Q: What does r2SCAN+rVV10 give for KMnPaSe4 in P21/m?
A: The main component Vzz of the EFG tensor at K is -1.16 ×10²¹ V/m², the K-site field-gradient asymmetry parameter is 0.14, the magnitude of the K quadrupole coupling constant is 1.70 MHz, the maximum potassium nuclear quadrupole resonance (NQR) frequency is 0.851 MHz, the main component Vzz of the EFG tensor at Mn is -3.01 ×10²¹ V/m² and the Mn-site field-gradient asymmetry parameter is 0.56.

Task: estimate the r2SCAN+rVV10 result for TlGeBr3 in Pnma.
Answer: main component Vzz of the EFG tensor at Tl -3.51 ×10²¹ V/m², Tl-site field-gradient asymmetry parameter 0.94, main component Vzz of the EFG tensor at Ge -4.61 ×10²¹ V/m², Ge-site field-gradient asymmetry parameter 0.22, magnitude of the Ge quadrupole coupling constant 21.9 MHz and maximum germanium nuclear quadrupole resonance (NQR) frequency 3.63 MHz

Q: What does DFT-r2SCAN give for YPd3Al2 in P63/mmc?
A: The main component Vzz of the EFG tensor at Y is -3.44 ×10²¹ V/m², the Y-site field-gradient asymmetry parameter is 0.00, the main component Vzz of the EFG tensor at Al is 1.43 ×10²¹ V/m², the Al-site field-gradient asymmetry parameter is 0.00, the magnitude of the Al quadrupole coupling constant is 5.06 MHz and the maximum aluminum nuclear quadrupole resonance (NQR) frequency is 1.52 MHz.

Q: What does DFT-r2SCAN give for ZrFeCoGe2 in I-4m2?
A: The main component Vzz of the EFG tensor at Zr is 0.27 ×10²¹ V/m², the Zr-site field-gradient asymmetry parameter is 0.00, the magnitude of the Zr quadrupole coupling constant is 1.15 MHz, the maximum zirconium nuclear quadrupole resonance (NQR) frequency is 0.345 MHz, the main component Vzz of the EFG tensor at Fe is -0.80 ×10²¹ V/m² and the Fe-site field-gradient asymmetry parameter is 0.00.

Task: estimate the DFT-r2SCAN result for YZr2As3 in Immm.
Answer: main component Vzz of the EFG tensor at Y -2.51 ×10²¹ V/m², Y-site field-gradient asymmetry parameter 0.35, main component Vzz of the EFG tensor at Zr 1.57 ×10²¹ V/m², Zr-site field-gradient asymmetry parameter 0.52, magnitude of the Zr quadrupole coupling constant 6.66 MHz and maximum zirconium nuclear quadrupole resonance (NQR) frequency 1.91 MHz

Q: What does DFT-r2SCAN give for Y3Rh2PtZn3 in P-62m?
A: The main component Vzz of the EFG tensor at Y is -1.89 ×10²¹ V/m², the Y-site field-gradient asymmetry parameter is 0.11, the main component Vzz of the EFG tensor at Rh is 9.62 ×10²¹ V/m², the Rh-site field-gradient asymmetry parameter is 0.00, the main component Vzz of the EFG tensor at Zn is -1.43 ×10²¹ V/m² and the Zn-site field-gradient asymmetry parameter is 0.92.

Q: What does DFT-r2SCAN give for LiAcOS in P4/nmm?
A: The main component Vzz of the EFG tensor at Li is 0.034 ×10²¹ V/m², the Li-site field-gradient asymmetry parameter is 0.00, the magnitude of the Li quadrupole coupling constant is 0.033 MHz, the maximum lithium nuclear quadrupole resonance (NQR) frequency is 0.016 MHz, the main component Vzz of the EFG tensor at Ac is 19.6 ×10²¹ V/m² and the Ac-site field-gradient asymmetry parameter is 0.00.

Task: estimate the r2SCAN+rVV10 result for CsTlTe in C2/m.
Answer: main component Vzz of the EFG tensor at Cs -6.00 ×10²¹ V/m², Cs-site field-gradient asymmetry parameter 0.11, magnitude of the Cs quadrupole coupling constant 0.498 MHz, maximum cesium nuclear quadrupole resonance (NQR) frequency 0.106 MHz, main component Vzz of the EFG tensor at Tl -2.96 ×10²¹ V/m² and Tl-site field-gradient asymmetry parameter 0.90